beta-Ga2O3 in C2/m, no. 12, Ga-site Fe adjacent to the Li interstitial, charge-state-specific ground-state geometry / r²SCAN (remark: the supercell may bias an open shell's anisotropy; not checked against measurements) / lowest of the three principal elastic dipole components, charge +1, Fermi level pinned to the VBM (positive = lattice dilation) 3.2 eV / median eigenvalue of Pij for q = +1 and EF = Ev (positive = lattice expansion) 7.3 eV / highest elastic dipole principal value for the defect with charge +1, Fermi level at the top of the valence band (expansion positive) 13.3 eV
monoclinic ZrO2 in P21/c, Mg on Zr's site next to Ti on Zr's site, in its lowest form at each charge / HSE (remark: not checked against measurements) / lowest of the three principal elastic dipole components, charge -2, Fermi level pinned to the VBM (positive = lattice dilation) -11.0 eV / median eigenvalue of Pij for q = -2 and EF = Ev (positive = lattice expansion) -7.5 eV / highest elastic dipole principal value for the defect with charge -2, Fermi level at the top of the valence band (expansion positive) -0.7 eV
tetragonal GeO2, Ti interstitial, at the lowest point of the migration energy curve / DD-r2SCAN (remark: not checked against measurements) / lowest of the three principal elastic dipole components, charge +2, Fermi level pinned to the VBM (positive = lattice dilation) 36.9 eV / median eigenvalue of Pij for q = +2 and EF = Ev (positive = lattice expansion) 49.2 eV / highest elastic dipole principal value for the defect with charge +2, Fermi level at the top of the valence band (expansion positive) 50.3 eV
diamond cubic Si, substitutional Pt dopant adjacent to the Li interstitial, charge-state-specific ground-state geometry / HSE (remark: the spin is unsure) / lowest of the three principal elastic dipole components, charge -1, Fermi level pinned to the VBM (positive = lattice dilation) -0.1 eV / median eigenvalue of Pij for q = -1 and EF = Ev (positive = lattice expansion) 0.5 eV / highest elastic dipole principal value for the defect with charge -1, Fermi level at the top of the valence band (expansion positive) 8.1 eV
C-type Sc2O3, Sc-site Ca adjacent to a Sc vacancy defect, at the lowest point of the migration energy curve / r²SCAN (remark: the pair may not be bound; a rival form or path lies close; not checked against measurements) / lowest of the three principal elastic dipole components, charge -4, Fermi level pinned to the VBM (positive = lattice dilation) 17.9 eV / median eigenvalue of Pij for q = -4 and EF = Ev (positive = lattice expansion) 20.5 eV / highest elastic dipole principal value for the defect with charge -4, Fermi level at the top of the valence band (expansion positive) 28.8 eV
m-HfO2, Hf-site Ba adjacent to an O vacancy defect, charge-state-specific ground-state geometry / HSE (remark: not checked against measurements) / P_min (q = 0), lowest principal value of the elastic dipole tensor Pij (P > 0 for expansion) 9.0 eV / intermediate principal elastic dipole component, charge 0 (sign convention: positive = expansive) 12.3 eV / P1 in the 0 charge state (elastic dipole principal values ordered P1 ≥ P2 ≥ P3, positive for dilatation of the crystal) 22.0 eV
corundum (Al2O3), O-site C adjacent to Al-site Ge, charge-state-specific ground-state geometry / DD-r2SCAN (remark: the supercell may bias an open shell's anisotropy; not checked against measurements) / P_min (q = 0), lowest principal value of the elastic dipole tensor Pij (P > 0 for expansion) 7.3 eV / intermediate principal elastic dipole component, charge 0 (sign convention: positive = expansive) 12.9 eV / P1 in the 0 charge state (elastic dipole principal values ordered P1 ≥ P2 ≥ P3, positive for dilatation of the crystal) 14.8 eV
4H-SiC, Si-site Ti adjacent to a C vacancy defect, charge-state-specific ground-state geometry / r²SCAN (remark: not checked against measurements) / lowest of the three principal elastic dipole components, charge +2, Fermi level pinned to the VBM (positive = lattice dilation) -7.1 eV / median eigenvalue of Pij for q = +2 and EF = Ev (positive = lattice expansion) 4.6 eV / highest elastic dipole principal value for the defect with charge +2, Fermi level at the top of the valence band (expansion positive) 10.4 eV
alpha-quartz SiO2, Si-site C adjacent to the Na interstitial, charge-state-specific ground-state geometry / r²SCAN (remark: the supercell may bias an open shell's anisotropy; not checked against measurements) / P_min (q = 0), lowest principal value of the elastic dipole tensor Pij (P > 0 for expansion) -4.8 eV / intermediate principal elastic dipole component, charge 0 (sign convention: positive = expansive) 2.4 eV / P1 in the 0 charge state (elastic dipole principal values ordered P1 ≥ P2 ≥ P3, positive for dilatation of the crystal) 8.5 eV
fluorite CaF2, Ca vacancy defect adjacent to a F interstitial, charge-state-specific ground-state geometry / HSE (remark: not checked against measurements) / lowest of the three principal elastic dipole components, charge -1, Fermi level pinned to the VBM (positive = lattice dilation) 6.6 eV / median eigenvalue of Pij for q = -1 and EF = Ev (positive = lattice expansion) 9.6 eV / highest elastic dipole principal value for the defect with charge -1, Fermi level at the top of the valence band (expansion positive) 9.6 eV
wurtzite AlN in P6_3mc, no. 186, Al-site Sc adjacent to a N interstitial, charge-state-specific ground-state geometry / DD-r2SCAN (remark: not checked against measurements) / P_min (q = 0), lowest principal value of the elastic dipole tensor Pij (P > 0 for expansion) 15.1 eV / intermediate principal elastic dipole component, charge 0 (sign convention: positive = expansive) 23.3 eV / P1 in the 0 charge state (elastic dipole principal values ordered P1 ≥ P2 ≥ P3, positive for dilatation of the crystal) 29.5 eV
wurtzite GaN in P6_3mc, no. 186, N-site O adjacent to Ga-site Zn, charge-state-specific ground-state geometry / r²SCAN (remark: not checked against measurements) / P_min (q = 0), lowest principal value of the elastic dipole tensor Pij (P > 0 for expansion) 1.6 eV / intermediate principal elastic dipole component, charge 0 (sign convention: positive = expansive) 1.8 eV / P1 in the 0 charge state (elastic dipole principal values ordered P1 ≥ P2 ≥ P3, positive for dilatation of the crystal) 2.1 eV
wurtzite ZnO in P6_3mc, no. 186, O-site S adjacent to a Zn vacancy defect, charge-state-specific ground-state geometry / r²SCAN (remark: not checked against measurements) / lowest of the three principal elastic dipole components, charge +1, Fermi level pinned to the VBM (positive = lattice dilation) 5.1 eV / median eigenvalue of Pij for q = +1 and EF = Ev (positive = lattice expansion) 8.1 eV / highest elastic dipole principal value for the defect with charge +1, Fermi level at the top of the valence band (expansion positive) 10.8 eV
rhombohedral LaAlO3 in R-3c, F on O's site next to a vacancy of La, in its lowest form at each charge / DD-r2SCAN (remark: rough, as the host's stress is far from linear; the supercell may bias an open shell's anisotropy; not checked against measurements) / lowest of the three principal elastic dipole components, charge -1, Fermi level pinned to the VBM (positive = lattice dilation) -3.2 eV / median eigenvalue of Pij for q = -1 and EF = Ev (positive = lattice expansion) 0.2 eV / highest elastic dipole principal value for the defect with charge -1, Fermi level at the top of the valence band (expansion positive) 2.6 eV
rutile SnO2 in P4_2/mnm, no. 136, Sn-site Zr adjacent to a Sn vacancy defect, at the lowest point of the migration energy curve / HSE (remark: not checked against measurements) / lowest of the three principal elastic dipole components, charge -4, Fermi level pinned to the VBM (positive = lattice dilation) 15.8 eV / median eigenvalue of Pij for q = -4 and EF = Ev (positive = lattice expansion) 20.2 eV / highest elastic dipole principal value for the defect with charge -4, Fermi level at the top of the valence band (expansion positive) 21.2 eV
zinc-blende InP in F-43m, Fe on In's site next to a vacancy of In, in the lowest form on its migration path / r²SCAN (remark: a rival form or path lies close; this method missed its lab check) / lowest of the three principal elastic dipole components, charge -3, Fermi level pinned to the VBM (positive = lattice dilation) -13.4 eV / median eigenvalue of Pij for q = -3 and EF = Ev (positive = lattice expansion) -12.8 eV / highest elastic dipole principal value for the defect with charge -3, Fermi level at the top of the valence band (expansion positive) -12.6 eV